Computed values

crystal  space group  case  functional  remark  result
W  Im-3m  ordered alloy with In substituting for 1 of 16 W atoms, uncharged W15In ordered cell, symmetry Pm-3m  r2SCAN meta-GGA  good to about 1 Å³  ΔV per In atom vs. the undoped host 3.5 Å^3
wurtzite AlN  -  pair made of an Al vacancy and an Y dopant on an Al site, charge 0, spin 3/2, about Cs symmetry, nucleus: Al with 4 N at 1.87 to 1.88 Å, 1.88 Å from the atom with the most spin, mean of 2 alike  PBEsol on HSE06 geometries  the sign means little, as η is near 1  ²⁷Al CQ 2.74 MHz
antiparallel bilayer of CdI2-type ZnBr2 on GaSe in AbbA BaC stacking  -  registry given bottom first, anions in caps, strained to a shared lattice constant a  rev-vdW-DF2  not checked against measurements; sensitive to the choice of valence shells  perpendicular distance between facing atomic planes of neighbouring layers 3.268 Å
SiC  F-43m  C vacancy at the undissociated screw dislocation, Burgers vector 1/2⟨110⟩, line along ⟨110⟩, core structure: glide set, reconstructed with a double period, one defect per 12.3 Å of line  r2SCAN meta-GGA  this method missed its lab check in Si; may include the metastable core's own relaxation  binding energy to the dislocation in charge state +2 (positive = attractive) 2.34 eV; binding energy to the dislocation in charge state +1 (positive = attractive) 2.96 eV; binding energy to the dislocation in charge state 0 (positive = attractive) 3.44 eV
the reaction CH3OH* → CH3* + OH* on Ru(0001) precovered with 1.3 hfac per nm²  -  1.59 nm² cell, hfac: hexafluoroacetylacetonate  RPBE//rev-vdW-DF2  the barrier may be too high, as the path starts above the reactants' lowest state; the clean surface's cell may differ in width  transition-state energy relative to that on the clean surface, both referenced to the gas phase 0.01 eV
amorphous gallium zinc oxide with an atomic Ga:Zn ratio of 5:1  -  Ga atom (bonded to 4 O; 3.98 Å from the defect) at interstitial H (charge -1; as a hydroxyl; nearest metals Ga at 2.3 Å, Ga at 2.4 Å, Ga at 2.4 Å, Zn at 2.7 Å and Ga at 3.1 Å)  LAK on r2SCAN geometries  such values missed their lab check; a learned potential made the glass; metals trap two of the electrons; includes a lasting rearrangement of the glass; the sign means little, as η is near 1  ⁷¹Ga quadrupole coupling constant (C_Q) 16.1 MHz
polar orthorhombic (Pca21) Hf0.5Zr0.5O2 with Ba on 3.12% of the cation sites and compensating vacancies on 1.56% of the O sites  -  (001) film at -1% biaxial strain, one quasi-random Zr16Hf15BaO63 cell, uniform polarization reversal with oxygen crossing the cation planes, through Pbcm  DFT-LDA  not checked against measurements  energy barrier for polarization reversal 136.7 meV per formula unit; energy difference between the reversed and initial states at fixed dopant positions 0.4 meV per formula unit; c-axis spontaneous polarization, half the polarization change on switching 63.4 μC/cm2
W_Hf paired with an adjacent V_S in unsupported monolayer 1T-HfS2  -  -  r2SCAN+rVV10  depends on the cell's size; not checked against measurements  binding energy (neutral defects, positive = bound) 0.79 eV
wurtzite GaN  P63mc  Ca on Ga's site, charge 0, spin 1/2, about Cs symmetry, nucleus: Ga with 4 N at 1.92 to 1.98 Å, 1.98 Å from the atom with the most spin  DD-PBE0 on HSE06 geometries  the isotropic part lacks core polarization  ⁶⁹Ga isotropic hyperfine coupling -81.1 MHz; b(⁶⁹Ga) (axial hf term, A∥ = a + 2b) -1.94 MHz
pristine NiAl(110)  -  ordered monolayer of the amine C8H19N (R-NH2 → RNH2*, R = octyl)  r2SCAN+rVV10 on rev-vdW-DF2 geometries  this kind of calculation missed its lab check  packing density with the lower energy per molecule (3.46 vs. 4.33) 3.46 molecules/nm²
low-density amorphous structure of InGaZnO4 at 4.75 grams per cubic centimetre  -  O atom (bonded to 2 In and 1 Ga; to 2 In, 1 Ga and 1 Zn without the defect; 3.17 Å from the defect) at an O vacancy with one H 4.1 Å away (charge +1; as H on metal; the missing O was bonded to 2 Ga and 1 Zn; the metals nearest to the vacant site are Zn at 2.0 Å, Ga at 2.5 Å, Ga at 3.3 Å, In at 3.6 Å and In at 3.7 Å)  HSE06 on r2SCAN geometries  such values missed their lab check; a learned potential made the glass; includes a lasting rearrangement of the glass  C_Q (e²qQ/h) of ¹⁷O 4.53 MHz
MoO2Cl2* → MoOCl2* + O* on the Si-terminated Mo3Si(110) surface with 3.7 N(CH3)2/nm² preadsorbed  -  surface cell area 1.35 nm²  harmonic transition-state theory on optB88-vdW//rev-vdW-DF2  the same calculation in rev-vdW-DF2 missed its lab check on clean surfaces' barriers; the layer rearranges into a higher form than its reference, and a lower one may exist; the search may have missed a lower arrangement of the layer; may be too fast, as any rise to the separated fragments isn't counted  decadic logarithm of the forward rate coefficient in s⁻¹ at 200 °C 7.3; decadic logarithm of the forward rate coefficient in s⁻¹ at 300 °C 8.3; decadic logarithm of the forward rate coefficient in s⁻¹ at 400 °C 9.0; log10 of the reactive sticking probability at 300 °C, assuming no blocking by the layer 0.0
loss of one H atom from adsorbed SiH4 to the Mo(110) surface, leaving SiH3* and H*, at a N(CH3)2 precoverage of 2.7 per nm²  -  surface cell area 1.12 nm²  harmonic transition-state theory on r2SCAN+rVV10//rev-vdW-DF2  the same calculation in rev-vdW-DF2 missed its lab check on clean surfaces' barriers  lg(k_rev/s⁻¹) at 300 °C, site-normalised, unit coverages 8.0; log10 of the reactive sticking probability at 300 °C, assuming no blocking by the layer 0.0
amorphous indium zinc oxide with an atomic In:Zn ratio of 5:1  -  O atom (neighbours In at 2.03 Å (which has 5 O), In at 2.07 Å (5 O), In at 2.13 Å (5 O); 3.86 Å from the defect) at an O vacancy with one H 2.3 Å away (charge -1; as H on metal; the missing O was bonded to 1 In and 2 Zn; the metals nearest to the vacant site are Zn at 1.5 Å, Zn at 1.6 Å, In at 1.8 Å, In at 3.0 Å and In at 3.7 Å)  LAK on r2SCAN geometries  such values missed their lab check; a learned potential made the glass; it may ionize in a larger cell; metals trap two of the electrons, and in HSE06 such forms are almost never as stable as charge +1  C_Q (e²qQ/h) of ¹⁷O 4.99 MHz; EFG asymmetry parameter η 0.15
monoclinic ZrO2  P21/c  La on Zr's site next to N on O's site, charge -1, spin 1/2, on the O site with 4 Zr at a mean 2.21 Å, about C1 symmetry, nucleus: Zr with 6 O at 2.06 to 2.26 Å and 1 N at 2.28 Å, 2.28 Å from the atom with the most spin  DD-PBE0 on HSE06 geometries  this charge is never the stable one; the isotropic part lacks core polarization  Zr-91 spin-dipolar hyperfine constant A_dip (A∥ = A_iso + 2A_dip) 0.73 MHz
gas-phase conversion of NbF3I2 to NbF2I3 via protonolysis by HI with release of HF  -  -  transition-state theory with Eckart tunneling on ωB97M-V//ωB97X-D3(BJ)  this method missed its lab check on rates  high-pressure-limit log₁₀(reaction efficiency per collision) at 100 °C -10.7; high-pressure-limit log₁₀(reaction efficiency per collision) at 200 °C -9.4; high-pressure-limit log₁₀(reaction efficiency per collision) at 300 °C -8.5; high-pressure-limit log₁₀(reaction efficiency per collision) at 400 °C -7.9